Simulation summary

Calculations on Hf_Ti in a-TiSi (site-averaged) with RPBE on r²SCAN geometries (remark: not checked against measurements; a learned potential made the glass; sites were chosen for an easy hop of the host's atom) yield an Eb(solute–V_Ti), neighbouring pair, positive for attraction of 0.13 eV, a hopping barrier to a neighbouring vacant Ti site of 0.96 eV and a difference in vacancy-mediated diffusion activation energy from Ti self-diffusion, taken as barrier difference less vacancy binding energy of -0.04 eV.
With r2SCAN meta-GGA, we obtain for La on Ti's site in amorphous Ti35Al15N50 (mean over sites) (remark: not checked against measurements; a learned potential made the glass; only 1 site gave a value; sites were chosen for an easy hop of the host's atom) an Eb(solute–V_Ti), neighbouring pair, positive for attraction of 1.96 eV and a hopping barrier to a neighbouring vacant Ti site of 0.41 eV.